At the r2SCAN level, a substrate-free layer, 0.82 nm thick, parallel to the (111) plane of cobalt disilicide (Fm3̄m, cubic) (8 atomic planes thick, silicon outermost on each side, initially 1.53 Å from the silicon plane beneath) shows a density of states at the Fermi level of 0.240 states/(eV atom). According to TASK on r2SCAN+rVV10 geometries, a shorted metal-ferroelectric-metal structure of Pca2_1 HfO₂(001) with B-terminated TiB₂(0001) as top and bottom electrodes (single-domain slab with 8 cation planes, TiB₂ in the AlB₂ structure strained to fit it, atomically abrupt interfaces, polarization measured from the cubic fluorite structure) (remark: the same calculation in HSE06 missed its lab check) has a Schottky barrier for electrons Φ_Bn (P away from the contact) of 2.96 eV, an E_C − E_F at the interface that the polarisation points towards of 3.55 eV, a hole Schottky barrier height with polarization pointing away from the interface of 2.98 eV and a Schottky barrier for holes Φ_Bp (P toward the contact) of 2.38 eV.